- Ca3RuO6 [P2_1/c, no. 14]: r2SCAN meta-GGA bulk over shear modulus 2.25, longitudinal sound speed 7.03 km/s, transverse sound speed 3.71 km/s, mean sound speed 4.15 km/s, Debye temperature 531 K, minimum lattice thermal conductivity 1.5 W/(m K)
- In6Ge2IrO8 [Fm-3m, no. 225]: r2SCAN meta-GGA (remark: metallic, and in good metals electrons carry most of the heat) bulk over shear modulus 2.79, longitudinal sound speed 4.95 km/s, transverse sound speed 2.44 km/s, mean sound speed 2.74 km/s, Debye temperature 329 K, minimum lattice thermal conductivity 0.89 W/(m K)
- Mg8NiSn2 [Immm]: r2SCAN meta-GGA (remark: metallic, and in good metals electrons carry most of the heat) bulk over shear modulus 2.11, longitudinal sound speed 4.77 km/s, transverse sound speed 2.57 km/s, mean sound speed 2.87 km/s, Debye temperature 309 K, minimum lattice thermal conductivity 0.72 W/(m K)
- Hf6C5N [C2/m, no. 12]: r2SCAN meta-GGA (remark: metallic, and in good metals electrons carry most of the heat) bulk over shear modulus 1.23, longitudinal sound speed 6.41 km/s, transverse sound speed 4.00 km/s, mean sound speed 4.41 km/s, Debye temperature 568 K, minimum lattice thermal conductivity 1.5 W/(m K)
- CaBi4O9 [P2/c, no. 13]: r2SCAN meta-GGA bulk over shear modulus 1.94, longitudinal sound speed 4.10 km/s, transverse sound speed 2.27 km/s, mean sound speed 2.53 km/s, Debye temperature 307 K, minimum lattice thermal conductivity 0.80 W/(m K)
- InNbSeS [P3m1, no. 156]: r2SCAN meta-GGA (remark: metallic, and in good metals electrons carry most of the heat) bulk over shear modulus 1.97, longitudinal sound speed 3.76 km/s, transverse sound speed 2.07 km/s, mean sound speed 2.31 km/s, Debye temperature 244 K, minimum lattice thermal conductivity 0.55 W/(m K)
- Ba4SrB3N6 [Im-3m]: r2SCAN meta-GGA (remark: metallic, and in good metals electrons carry most of the heat) bulk over shear modulus 2.62, longitudinal sound speed 4.81 km/s, transverse sound speed 2.42 km/s, mean sound speed 2.71 km/s, Debye temperature 306 K, minimum lattice thermal conductivity 0.77 W/(m K)
- Nb2Ru3Pd3 [Pmmm, no. 47]: r2SCAN meta-GGA (remark: metallic, and in good metals electrons carry most of the heat) bulk over shear modulus 1.96, longitudinal sound speed 6.13 km/s, transverse sound speed 3.38 km/s, mean sound speed 3.76 km/s, Debye temperature 456 K, minimum lattice thermal conductivity 1.2 W/(m K)
- C2H3KN4O4 [P2_1/c, no. 14]: r2SCAN+rVV10 bulk over shear modulus 2.03, longitudinal sound speed 4.36 km/s, transverse sound speed 2.38 km/s, mean sound speed 2.65 km/s, Debye temperature 360 K, minimum lattice thermal conductivity 1.1 W/(m K)
- Rh3CuIn2 [P4/mmm]: r2SCAN meta-GGA (remark: metallic, and in good metals electrons carry most of the heat) bulk over shear modulus 2.49, longitudinal sound speed 5.06 km/s, transverse sound speed 2.59 km/s, mean sound speed 2.90 km/s, Debye temperature 348 K, minimum lattice thermal conductivity 0.93 W/(m K)
- lacunar spinel GaTi4S8: r2SCAN meta-GGA bulk over shear modulus 1.81, longitudinal sound speed 5.94 km/s, transverse sound speed 3.35 km/s, mean sound speed 3.72 km/s, Debye temperature 414 K, minimum lattice thermal conductivity 0.98 W/(m K)
- C6H7NS [Pc]: r2SCAN+rVV10 bulk over shear modulus 2.60, longitudinal sound speed 4.03 km/s, transverse sound speed 2.03 km/s, mean sound speed 2.28 km/s, Debye temperature 316 K, minimum lattice thermal conductivity 0.98 W/(m K)